Calculated properties

According to r2SCAN+rVV10, a surface N atom (bonded to 2 H and Si, and to Ga of the adsorbate; donating an H bond to N; level with the adsorbate-free surface's top heavy atom) beside the adsorbed product of the step N-GaEt2* + NH3 → N-GaEt(NH2)* + C2H6 (earlier: GaEt3 binds at N-H and loses Et as C2H6) on β-Si₃N₄(0001) surface with 6.0 NH₂ and 6.0 NH groups per nm² (areal coverage of 0.67 per square nanometer) (remark: the product may have lower forms) has a shortest N-H bond distance of 1.02 Å, a length of the longest nitrogen–hydrogen bond of 1.03 Å, a length of the N–Si bond of 1.78 Å, a nitrogen–gallium bond distance to the adsorbate of 2.07 Å and a H···N hydrogen-bond length (as donor) of 1.98 Å.